Simulation summary

SevenNet-l3i5 (machine-learned potential) predicts that Ga5AlN6 (space group Cm) (-3.6% uniaxial strain along [010]) has a volume of 11.3 Å³/atom.

DFT-PBE predicts that Mg4As2O9 (space group P-3c1) (-3.6% biaxial strain in the (0001) plane) has a mean electron mass of 0.41 m_e.

TPSS gives zinc-blende aluminum monophosphide (space group F-43m, #216) a bulk modulus of 86 GPa. In experiments on it, the bulk modulus is 95 GPa.

optB88-vdW gives MnNbO8Ta2 (space group Imm2, #44) (remark: not the ground state) a net moment of 0.33 μB/atom.

PET-OMAD-S (machine-learned potential) predicts that C8Hf2Ta3V3 (space group Pm, #6) ((100) plane strained biaxially by +1%) has a volume of 10.7 Å³/atom.

PW91 predicts that InO6V3 (space group R3, #146) has a volume of 22.5 Å³/atom.

DFT-PBE gives SnGeSe2 (space group P4/mmm) an energy of formation of -0.30 eV/atom.

PET-MAD-S 1.6 (machine-learned potential) predicts that CNNbTa (space group P-6m2, #187) ((0001) plane strained biaxially by +1%) has a volume of 11.4 Å³/atom.

PET-OMat-S (machine-learned potential) predicts that Ru4GeSi3 (space group R3) (remark: without LO-TO splitting) has a top optical phonon of 420 cm-1.

DFT-PBE predicts that CPbSc3 (space group Pm-3m, #221) ((001) plane strained biaxially by -0.75%) has a density of states within about 0.2 eV of the Fermi level of 0.519 states/eV per atom, an energy relative to the unstrained cell of 1.619 meV/atom and a mean in-plane stress, positive in tension of -1.816 GPa.

r2SCAN+D3(BJ) predicts that Ag2LiSb (space group Fm-3m, #225) has a volume of 18.4 Å³/atom.

DFT (LDA) gives GeN8Si2Sn2Zr (space group Pm, #6) (-4.5% [001] uniaxial strain, lateral dimensions fixed) (remark: doubtful) a hole mass (harmonic mean over directions) of 1.591 m_e.

DFT-PBE gives AsGa2Sb (space group P3m1, #156) (ordering with P3m1 symmetry, 50% of pairs unlike) (remark: doubtful: it includes the strain energy of another functional's geometry) an energy relative to the P3m1 order with 25% unlike pairs of 2.317 meV/atom.

DFT-PBEsol gives LiBaP (space group P-62m) (+2.4% biaxial strain in the (0001) plane, other dimensions held) a mean distance to the nearest neighbour of 3.036 Å, a shortest distance from Li to its first shell of neighbours of 2.886 Å and a longest distance from Li to its first shell of neighbours of 3.601 Å.

DFT (LDA) gives GaSi (space group Fm-3m, #225) an energy of formation of 0.26 eV/atom.

DFT-PBE gives CrN2Ti (space group P4/mmm, #123) (at the lattice parameters of TiMoN2) a net moment of 0.64 μB/atom.

DFT-PBEsol gives Al2AsGa2Sb3 (space group Pm, #6) a mean distance from the As site to its 4 nearest neighbours of 2.513 Å.

HSE06@PBE gives Al2O3 (space group Pna21) (+4.5% shear strain between [001] and [010]) a theoretical band gap of 6.68 eV. In experiments on unstrained Al2O3 (phase not stated), the band gap is 9.1 eV (single crystal, from linear temperature dependence to 0 K, VUV reflectance).

DFT-PBE gives W4MoN5 (space group P-6m2) a density of states within about 0.2 eV of the Fermi level of 0.519 states/eV per atom.

DFT-PBEsol predicts that phenacite-type trigermanium tetranitride has a volume of 12.6 Å³/atom.

WC predicts that FeHgO4Pb2 (space group P4/mmm, #123) has a theoretical band gap of 0.00 eV.

DFT-PBE gives AlRu2Ti (space group P4/mmm, #123) (+1% [001] uniaxial strain) a density of states within about 0.2 eV of the Fermi level of 0.638 states/eV per atom, a mean Fermi velocity of 3.775 10⁵ m/s, an energy relative to the unstrained cell of 1.271 meV/atom and a uniaxial stress, positive in tension of 2.876 GPa.

HSEsol predicts that a 2D sheet of MoSe4W (in-plane uniaxial ε = +2.25%, ⊥ shortest lattice translation) has a theoretical band gap of 1.89 eV.

DFT-PBE predicts that Li2Pt (space group P6_3/mmc, #194) has a density of 8.280 g/cm³, a mean distance to the nearest neighbour of 2.527 Å, a lattice constant a of 4.332 Å, a lattice constant c of 5.158 Å and a mean distance from the Li site to its first shell of neighbours of 2.731 Å.

DFT-PBEsol gives AuCo2In2 (space group P3m1, #156) an energy of formation of 0.10 eV/atom.

PBE+D3(BJ) predicts that CdI2-type hafnium(IV) sulfide (under +2.25% shear between [1-100] and [11-20]) has an energy relative to the unstrained cell of 2.042 meV/atom and a shear stress of 1.349 GPa.

DFT-r2SCAN gives a 2D sheet of NbSSe (in-plane strain: +2%, biaxial) a lowest optical phonon at the zone centre (negative if imaginary) of 149.5 cm⁻¹.

PET-OMat-S (machine-learned potential) predicts that GaSnZr6 (space group P-6m2, #187) ((0001) plane strained biaxially by -2%) has a volume of 21.1 Å³/atom.

DFT (LDA) predicts that PbSSnTe (space group Pmm2, #25) ((001) plane strained biaxially by +0.5%) has an energy relative to the unstrained cell of 0.405 meV/atom and a mean in-plane stress, positive in tension of 0.471 GPa.

SevenNet-l3i5 (machine-learned potential) predicts that AlO6Sc2Y (space group R3, #146) has an elastic constant C44 of 77.31 GPa, a Poisson's ratio (Hill average) of 0.298, a longitudinal speed of sound in a polycrystal of 7.802 km/s, a transverse speed of sound in a polycrystal of 4.188 km/s and an elastic Debye temperature of 615.2 K.

DFT-PBEsol gives In2GaAlO6 (space group R3) a theoretical band gap of 2.04 eV.

SevenNet-0 (machine-learned potential) predicts that Li6Hf2S7 (space group C2/c) has an energy of formation of -1.45 eV/atom.